r²SCAN+SOC run on zircon-type HfSiO4, +2% biaxial strain in the (100) plane, other dimensions held finished: elastic strain energy = 16.00 meV/atom, average in-plane stress (tensile positive) = 11.33 GPa
PET-OMAD-S (machine-learned potential) run on W8NbMo in P-1, -1.5% biaxial strain in the (001) plane finished: elastic strain energy = 9.740 meV/atom, average in-plane stress (tensile positive) = -6.707 GPa
r²SCAN+rVV10 run on MgBeZnSe3 in P3m1, No. 156, +2.4% shear strain between [1-100] and [0001] finished: elastic strain energy = 0.744 meV/atom, shear stress = 0.450 GPa
rev-vdW-DF2 run on ε-InSe in P-6m2, +2.4% biaxial strain in the (0001) plane, other dimensions held finished: elastic strain energy = 7.739 meV/atom, average in-plane stress (tensile positive) = 1.687 GPa
MACE-MPA-0 (machine-learned potential) run on C54 TiSi2 in Fddd, -3.6% biaxial strain in the (001) plane, other dimensions held finished: elastic strain energy = 38.56 meV/atom, average in-plane stress (tensile positive) = -14.03 GPa
PET-OMat-S (machine-learned potential) run on B1 PbSe, +3.6% shear strain between [001] and [110] finished: elastic strain energy = 1.563 meV/atom, shear stress = 0.469 GPa
PET-MAD-S 1.6 (machine-learned potential) run on rock-salt TaC in Fm-3m, No. 225, +3% uniaxial strain along [111], other dimensions held finished: elastic strain energy = 11.41 meV/atom, uniaxial stress σ (positive in tension) = 11.11 GPa
DFT-r2SCAN run on MgGeP2 in I-42d, -1% biaxial strain in the (100) plane finished: elastic strain energy = 1.469 meV/atom, average in-plane stress (tensile positive) = -1.078 GPa
GFN1-xTB (tight binding) run on Si2GeSn in R3m, +2.4% biaxial strain in the (0001) plane, other dimensions held finished: elastic strain energy = 12.96 meV/atom, average in-plane stress (tensile positive) = 3.282 GPa
DFT-PBEsol run on In2Al5P3As4 in R3m, No. 160, -4.5% uniaxial strain along [0001], other dimensions held finished: elastic strain energy = 21.25 meV/atom, uniaxial stress σ (positive in tension) = -6.629 GPa
BEEF-vdW run on AlInWO6 in P312, +2% biaxial strain in the (10-10) plane, other dimensions held finished: elastic strain energy = 11.87 meV/atom, average in-plane stress (tensile positive) = 8.785 GPa
r²SCAN+rVV10 run on CaSnS2 in P4/mmm, -1.5% biaxial strain in the (001) plane finished: elastic strain energy = 5.618 meV/atom, average in-plane stress (tensile positive) = -2.651 GPa
SevenNet-l3i5 (machine-learned potential) run on 10H-SiC in P3m1, -1% uniaxial strain along [0001] finished: elastic strain energy = 1.356 meV/atom, uniaxial stress σ (positive in tension) = -4.163 GPa
vdW-DF2 run on Ge2As2Te5 in P-3m1, No. 164, -2.25% uniaxial strain along [11-20] finished: elastic strain energy = 1.155 meV/atom, uniaxial stress σ (positive in tension) = -0.789 GPa
r²SCAN+D3(BJ)-ATM+SOC run on YSc3In2N6 in P3m1, No. 156, +4.5% biaxial strain in the (10-10) plane, other dimensions held finished: elastic strain energy = 67.41 meV/atom, average in-plane stress (tensile positive) = 17.67 GPa
SevenNet-0 (machine-learned potential) run on KMgCuS2 in P2/c, No. 13, +4.5% shear strain between [001] and [010] finished: elastic strain energy = 0.988 meV/atom, shear stress = 0.288 GPa
LAK run on MgZnSSe in Pmm2, No. 25, +2% biaxial strain in the (001) plane finished: elastic strain energy = 4.684 meV/atom, average in-plane stress (tensile positive) = 1.547 GPa
r²SCAN+rVV10 run on Co2SbAsS2 in P21, +2% uniaxial strain along [001] finished: elastic strain energy = 5.504 meV/atom, uniaxial stress σ (positive in tension) = 5.641 GPa
DFT (LDA) run on Rb3CuI2 in Immm, No. 71, +1.5% biaxial strain in the (001) plane finished: elastic strain energy = 1.289 meV/atom, average in-plane stress (tensile positive) = 0.310 GPa
optB88-vdW run on In3GaSe2S2 in R3m, No. 160, +3% uniaxial strain along [11-20] finished: elastic strain energy = 4.416 meV/atom, uniaxial stress σ (positive in tension) = 1.659 GPa
MACE-MPA-0+D3(BJ) (machine-learned potential) run on CdHgZn2S4 in Cm, No. 8, -0.75% uniaxial strain along [010] finished: elastic strain energy = 0.235 meV/atom, uniaxial stress σ (positive in tension) = -0.453 GPa
DFT (LDA) run on beta-HgS in F-43m, +2.4% shear strain between [110] and [001] finished: elastic strain energy = 1.062 meV/atom, shear stress = 0.573 GPa
DFT-r2SCAN run on CdHg4Se3Te2 in Imm2, No. 44, -0.8% biaxial strain in the (001) plane finished: elastic strain energy = 0.487 meV/atom, average in-plane stress (tensile positive) = -0.310 GPa
DFT-PBEsol run on CuS in P6_3mc, No. 186, -2.4% biaxial strain in the (0001) plane (remark: doubtful) finished: elastic strain energy = 7.359 meV/atom